DFT results

Q: What does DFT-PBEsol give for a (010) slab of NiTi (around 10 angstroms thick, outermost nickel swapped out for cobalt)?
A: The electronic density of states near the Fermi level (within about 0.2 eV) is 1.086 states/eV per atom.

Task: estimate the PBE+D3(BJ) result for the (001) surface of AgAl5 (P2/m, No. 10) (slab thickness = 20.8 Å) (remark: doubtful).
Answer: electronic density of states near the Fermi level (within about 0.2 eV) 0.352 states/eV per atom

Q: What does DFT-PBE give for the (110) surface of ScAg2Al (Fm-3m) (9.2 Å film)?
A: The electronic density of states near the Fermi level (within about 0.2 eV) is 0.560 states/eV per atom.

Q: What does DFT-PBE give for IrRh (Pmmm, No. 47)?
A: The electronic density of states near the Fermi level (within about 0.2 eV) is 1.165 states/eV per atom.

Task: estimate the DFT-PBEsol result for the (010) surface of Mo2NbTaW2 (Amm2, No. 38) (slab thickness = 9.0 Å).
Answer: electronic density of states near the Fermi level (within about 0.2 eV) 0.782 states/eV per atom

Task: estimate the DFT-PBEsol result for the (100) surface of AlSb (Cmcm) (10.9 Å film) (remark: doubtful).
Answer: electronic density of states near the Fermi level (within about 0.2 eV) 0.452 states/eV per atom

Task: estimate the DFT-PBE result for the (100) surface of C54 Si2Ti (Fddd, No. 70) (slab thickness = 6.0 Å).
Answer: electronic density of states near the Fermi level (within about 0.2 eV) 0.705 states/eV per atom

Q: What does DFT-PBEsol give for NbTa2Te6 (C2/m, No. 12)?
A: The electronic density of states near the Fermi level (within about 0.2 eV) is 0.394 states/eV per atom.

Task: estimate the PW91 result for Cu3Au-type Cu3Pd.
Answer: electronic density of states near the Fermi level (within about 0.2 eV) 0.369 states/eV per atom and Fermi velocity averaged over the Fermi surface 7.176 10⁵ m/s

Q: What does optB86b-vdW give for AlTi (C2/m, No. 12)?
A: The electronic density of states near the Fermi level (within about 0.2 eV) is 0.650 states/eV per atom and the Fermi velocity averaged over the Fermi surface is 3.318 10⁵ m/s.

Q: What does DFT-PBE give for the (110) surface of Au4Cr (I4/m, No. 87) (slab thickness = 4.6 Å)?
A: The electronic density of states near the Fermi level (within about 0.2 eV) is 0.536 states/eV per atom, the spin polarization near the Fermi level is 45.13 % and the maximum site-projected spin moment is 3.394 Bohr magnetons.

Q: What does WC give for a (100) slab of MoNb (around 8 angstroms thick, outermost molybdenum swapped out for tungsten) (remark: doubtful)?
A: The electronic density of states near the Fermi level (within about 0.2 eV) is 1.119 states/eV per atom.